crystal, symmetry, case, method, remark, result
single Co adatom at a close-packed step of V(110), -, -, RPBE, "the same calculation in r2SCAN+rVV10 missed its lab check on metal adatoms; the adatom is metastable, as it's lower once it enters or rearranges the surface; the program warned about an electronic state; functionals disagree on its spin", "adsorption energy at the step's foot, from the free atom (negative if bound) -4.631 eV"
pristine GaN(10-10), -, "band of the umbrella of CH3 bonded to Si (3 modes per cell) at the reacting site after the step SiMe3(NMe2) → SiMe3* + NMe2*, A_cell = 1.0 nm²", rev-vdW-DF2, not checked against measurements; the product may have lower forms, "infrared intensity (per cell, field normal to the surface) 20 km/mol"
amorphous InGaZnO_x (In/Ga/Zn molar ratio 1/2/1), -, "O atom (bonded to 2 Ga and 2 Zn; 3.23 Å from the defect) at an O vacancy holding one H (charge -1; as H on metal; the missing O was bonded to 2 Ga and 1 Zn; nearest metals Ga at 1.4 Å, Ga at 2.1 Å, Zn at 2.6 Å, Ga at 2.9 Å and Ga at 3.1 Å)", HSE06 on r2SCAN geometries, "such values missed their lab check; a learned potential made the glass; it may ionize in a larger cell; metals trap two of the electrons, and in HSE06 such forms are almost never as stable as charge +1", quadrupole coupling C_Q of ¹⁷O -3.12 MHz
amorphous As2Se3, -, "reaction Se-Se + H2O → Se-OH + H-Se of one molecule with one Se-Se bond, at one 2.31 Å bond picked as typical, with the attacked Se bonded to 1 Se and 1 As, and the leaving Se to 1 Se and 1 As at an angle of 103° to the bond, in the product", r2SCAN+rVV10, a learned potential made the glass, Bader charge of the attacked Se 0.31 e; Bader charge of the leaving Se -0.21 e; Bader charge of the molecule's O -1.09 e; Bader charge of the transferred H 0.04 e
α-cristobalite SiO2(101) slab bearing 4.9 single silanols (≡Si-OH) per square nanometer of surface, -, "band of the O-H stretch of hydrogen-bonded OH bonded to Si (one mode per cell) at the reacting site after the step O-HfI3* + H2S → O-HfI2(SH)* + HI (earlier: HfI4 binds at O-H and loses I as HI), A_cell = 1.6 nm²", DFT (PBEsol), the product may have lower forms, mean length of the stretching bonds 0.998 Å
added Rh atom in a-Sc2O3, -, average of the lowest-energy sites of the cells, PBEsol on r2SCAN geometries, not checked against measurements; a learned potential made the glass, transition level above valence band (+3/+2) 1.41 eV; transition level above valence band (+2/+1) 1.49 eV; transition level above valence band (+1/-1) 2.49 eV
HfZrO4, Pc, "F on O's site next to interstitial H, on the O site with 1 Hf + 2 Zr neighbours at a mean 2.11 Å, net spin 0 μB at charge 0 and 1 μB at charge -1", DD-r2SCAN, "one charge is never the lowest (negative U); from an extrapolated curve; such barriers missed their lab check, and real ones can be far lower", classical capture barrier from the configuration-coordinate curves (electron capture at charge 0) 0.00 eV; Marcus capture barrier (electron capture at charge 0) 0.00 eV
RuO2 (ruthenium dioxide), "P42/mnm, tetragonal", "Cl_i diffusion, Cl substitutional on an O site by kick-out in the ground state, highest saddle of [001] migration, Cl coordinated by 5 O + 3 Ru, host O atoms off their lattice sites", r2SCAN meta-GGA, "run without spin, though r2SCAN would give the crystal moments", shortest Cl-O distance 2.02 Å; shortest Cl-Ru distance 2.27 Å; distance of Cl from the nearest ideal O site (a vacated one) 1.24 Å; length of Cl's hop 0.91 Å
AlN (aluminum nitride), -, "nearest-neighbor H_i–Zn_Al pair, total magnetic moment 0 μB for q = 0 and 1 μB for q = -1, metastable configuration at q = 0", r2SCAN meta-GGA, one charge is never the lowest (negative U); this method missed its lab check, transition level above valence band (0/-1) 4.56 eV; transition level below conduction band (0/-1) 0.35 eV
amorphous In-Ga-Zn oxide (In:Ga:Zn = 2:3:1), -, "O atom (neighbours Ga at 1.87 Å (which has 4 O), Ga at 1.94 Å (5 O), In at 2.29 Å (6 O)), defect-free, quenched sample 5, 1 eV broadening, energy scale calibrated to ZnO's measured peak", r2SCAN with half a core hole, such values missed their lab check; a learned potential made the glass, onset of the O K-edge absorption (where the cross-section reaches 0.25 Mb) 532.06 eV; centroid of the O K-edge absorption (over 528 to 548 eV) 538.68 eV; peak energy of the O K-edge absorption (1st of 4 peaks) 534.0 eV; peak energy of the O K-edge absorption (2nd of 4 peaks) 536.8 eV; peak energy of the O K-edge absorption (3rd of 4 peaks) 539.9 eV; peak energy of the O K-edge absorption (4th of 4 peaks) 543.9 eV
InGaZnO4 (IGZO), "P2/m, monoclinic", "nearest-neighbor H_i–Vac_In pair, ordered-cation cell, In site, coordination number 6 (O), d_avg = 2.19 Å, M = 1 μB (q = -1), M = 0 μB (q = -2)", DD-r2SCAN, -, mass-weighted displacement ΔQ between the charge states (-1/-2) 3.06 amu^½ Å; largest displacement of an atom between the charge states (-1/-2) 0.20 Å
gas-phase dissociative electron attachment e⁻ + PMe2(SiMe3) → PMe2 + SiMe3⁻, -, -, B2GP-PLYP-D3(BJ)//ωB97X-D3(BJ), not checked against measurements, thermochemical threshold energy at 0 K 2.26 eV
bcc iron, -, Rh_Fe center, RPBE, this method missed its lab check, isotropic principal value of the elastic dipole (positive if it expands the crystal) 7.1 eV
transformation of HF plus Al(OH)2(AsH2)(H2O) into AsH3 plus AlF(OH)2(H2O) under aqueous conditions, -, "undissociated solutes at 1 mol L⁻¹ in pure water, no explicit solvent molecules", LC-ωPBE-D3(BJ)/SMD//B3LYP-D4, checked against only a few measurements; the continuum hydrates HF too weakly, Gibbs energy of reaction at 25 °C -134.8 kJ/mol
hydroxylated α-Al2O3 (0001) with a bridging OH density of 15.3 nm⁻², -, "reaction O-H* + SiHMe(OEt)2 → O-SiHMe(OEt)* + EtOH (first ligand exchange), lateral cell size 1.37 nm²", rev-vdW-DF2//r2SCAN+rVV10, not checked against measurements, "adsorption energy before reaction (negative if bound) -0.85 eV; reaction energy (from the separated reactants to the separated products) -0.18 eV; reaction energy (from the separated reactants to the separated products, at the best site found) -0.42 eV; reaction energy (from the separated reactants to the adsorbed products, before desorption) -0.94 eV; desorption energy of the gaseous product 0.76 eV"
"Mg-substituted InAlP2 (P-4m2, 3.12% of Al atoms replaced, dopant density 3.4×10²⁰ cm⁻³)", -, "atomically ordered alloy, neutral dopants on a regular lattice, r2SCAN cell of the dopant-free crystal, SOC off", r2SCAN meta-GGA, the same calculation in HSE06 missed its lab check, optical effective mass of the holes 0.610 m_e; unscreened plasma energy 0.877 eV
adsorbed F atom on suspended monolayer WS2 (2H phase) under 2% biaxial compression, -, -, HSE06 hybrid DFT, "such sites, shapes and spins missed their lab check", "height of the F atom above the sheet's outer atomic plane (charge 0) 1.75 Å; Bader charge of the F atom (charge 0) -0.53 e; net spin moment (charge -1) 0.0 μB; distance from the F atom to its nearest neighbour, S (charge -1) 2.48 Å; height of the F atom above the sheet's outer atomic plane (charge -1) 1.74 Å; Bader charge of the F atom (charge -1) -0.77 e"
the reaction HCOOH* → HCOO* + H* on Mo(110) precovered with 1.1 PhMe per nm², -, 1.75 nm² cell, harmonic transition-state theory on r2SCAN+rVV10//rev-vdW-DF2, the same calculation in rev-vdW-DF2 missed its lab check on clean surfaces' barriers, "log10 of the forward rate constant in s⁻¹ (200 °C) 8.8; log10 of the forward rate constant in s⁻¹ (300 °C) 9.6; log10 of the forward rate constant in s⁻¹ (400 °C) 10.1; log10 of the backward rate constant in s⁻¹ (300 °C, per site at unit coverages) -2.9"
Ge (germanium), -, "nearest-neighbor S_Ge–Al_Ge pair, spin-polarized, total moment 0 μB at charge state +1 and 1 μB at charge state 0", r2SCAN meta-GGA, depends on the cell's size; such energies were too low in their lab check, vertical emission energy if radiative (electron capture at charge +1) 0.15 eV; vertical photoionization energy (electron release from charge 0) 0.20 eV; vertical emission energy if radiative (hole capture at charge 0) 0.25 eV; vertical photoionization energy (hole release from charge +1) 0.30 eV
ZrSi2 (zirconium disilicide), "Cmcm, orthorhombic", "cleavage along the (101) plane, C49, lattice axes ordered c < a < b, cleavage plane through a shared atomic layer, Si exposed on one side, Zr and Si on the other", r2SCAN meta-GGA, "not checked against measurements; this cut was chosen for its relaxed work, and a flat one may break fewer bonds", "rigid work of separation (both faces together, unrelaxed) 3.91 J/m²; peak traction (in rigid separation) 25.5 GPa; opening at the peak traction 0.56 Å; rigid work of separation per broken bond 0.67 eV"
interfacial Ge dangling bond (Si₂Ge back-bonds) at SiO2 on unstrained Si0.75Ge0.25(001), -, "1.4 Å into the Si0.75Ge0.25 from interface 1, total charge 0, reaction: Ge• + H2O → Ge-OH + H", r2SCAN+rVV10, "one path at one site in one model; the released atom ends up bonded, not free; not checked against measurements", energy of the initial state relative to the neutral dangling bond alone and H2O in the gas -0.13 eV
MgO (magnesium oxide), -, "Os_Mg center, charge +3, spin 3/2, about Oh symmetry, nucleus: Os with 6 O at 1.96 to 1.97 Å, part of the defect and with the most spin", DD-PBE0 on HSE06 geometries, "transition-metal guests' couplings missed their lab check; the orbital term is left out, and may be large; the isotropic part lacks core polarization", axial ¹⁸⁹Os hyperfine coupling b (A∥ = a + 2b) 0.00 MHz
substitutional W on the Cu site in amorphous Cu50Zr50, -, avg. over sites, r2SCAN meta-GGA, not checked against measurements; a learned potential made the glass; some hops differ from the host atom's; only 1 site gave a value; sites were chosen for an easy hop of the host's atom, binding energy to a neighbouring Cu vacancy (positive if they attract) 0.17 eV
adsorbed SiH2I2 on the Ni-terminated δ-phase Ni2Si(100) slab (lattice parameters b < a < c) with a preadsorbed Si coverage of 13.4 nm⁻², -, lateral cell area: 1.05 nm², r2SCAN+rVV10//rev-vdW-DF2, the same calculation in rev-vdW-DF2 missed its lab check on clean surfaces, adsorption energy (negative if bound) -0.64 eV
Al3Ru2, "I4/mmm, tetragonal", "B_i center, lowest-energy site, B coordinated by 2 Al and 4 Ru", r2SCAN meta-GGA, -, shortest B-Al distance 2.02 Å; shortest B-Ru distance 2.08 Å; distance of B from the nearest ideal Al site 1.54 Å
pristine Si0.5Ge0.5(100) with buckled dimers in a p(2×2) arrangement, -, "Cl atom (bonded to Si of the surface; one of 2 alike) of reacted Cl2 (split into 2 × Cl (on Si)), 0.82 nm⁻² coverage", PBEsol ΔSCF on r2SCAN+rVV10 geometries, not checked against measurements; one random arrangement of the alloy; other products may be lower, core-level Cl 2p3/2 binding-energy shift (relative to Cl bonded to Cl in gaseous Cl2) -4.33 eV
surface-hydroxylated m-HfO2(001) (7.6 OH_br/nm²), -, "C atom (in C5HF6O2; bonded to H and 2 C) of reacted hexafluoroacetylacetone (enol) (split into C5HF6O2 (on Hf) and H (on O)), 0.95 nm⁻² coverage", HSE06 ΔSCF on r2SCAN+rVV10 geometries, "its lab check passed, but had no case like this; other products may be lower", "core-level C 1s binding energy (from the vacuum level of the adsorbate-free surface, calibrated to one measured line) 289.87 eV"
non-crystalline In-Ga oxide of metal composition In:Ga = 1:1, -, "O atom (neighbours Ga at 1.90 Å (which has 3 O), In at 2.10 Å (6 O), In at 2.17 Å (6 O); 2.13 Å from the defect) at an O vacancy (charge 0; the missing O was bonded to 1 In and 2 Ga; nearest metals Ga at 1.5 Å, Ga at 1.7 Å, In at 2.3 Å, In at 3.5 Å and In at 3.6 Å)", HSE06 on r2SCAN geometries, such values missed their lab check; a learned potential made the glass, quadrupole coupling C_Q of ¹⁷O 4.79 MHz; field-gradient asymmetry η 0.66
CH2CC adsorbed on RuAl(110) exposing both Al and Ru atoms, -, -, r2SCAN+rVV10//rev-vdW-DF2, the same calculation in rev-vdW-DF2 missed its lab check; the slab's lower magnetic state isn't used, formation energy (against CH4(g) and H2(g)) 3.77 eV
amorphous InGaZnO_x (In/Ga/Zn molar ratio 2/1/3), -, "In atom (bonded to 6 O at 2.07 to 2.42 Å), quenched sample no. 7, free of defects", LAK on r2SCAN geometries, "such values missed their lab check, which had only other elements; a learned potential made the glass; the sign means little, as η is near 1", quadrupole coupling C_Q of ¹¹⁵In 210 MHz
amorphous InGaZnO_x (In/Ga/Zn molar ratio 2/1/1), -, "Ga atom (with a share of the trapped electrons; neighbours O at 1.84, 1.87 and 1.88 Å; nearest metal In at 2.64 Å; 1.71 Å from the defect) at an O vacancy with one H 2.3 Å away (charge -1; as H on metal; the missing O was bonded to 1 In and 2 Ga; the metals nearest to the vacant site are Ga at 1.7 Å, In at 1.7 Å, Ga at 2.2 Å, Zn at 3.2 Å and In at 3.2 Å)", r2SCAN meta-GGA, "a learned potential made the glass; it may ionize in a larger cell; metals trap two of the electrons, and in HSE06 such forms are almost never as stable as charge +1", gain of s electrons in the atom's sphere (relative to the same atom without the defect) 0.06
polar orthorhombic Hf0.5Zr0.5O2 (space group Pca2_1) with 3.12% of the cations replaced by Sc and 1.56% of the anions replaced by H, -, "no applied stress, random alloy modelled by one Zr16Hf15ScO63H SQS, single-domain, axis convention: 1 the longest axis, 3 parallel to P on the fluorite-referenced branch", r2SCAN meta-GGA, not checked against measurements, piezoelectric constant e33 -1.28 C/m²; piezoelectric constant e31 -1.79 C/m²; piezoelectric constant e32 -1.62 C/m²; piezoelectric constant e15 -0.29 C/m²; piezoelectric constant e24 0.64 C/m²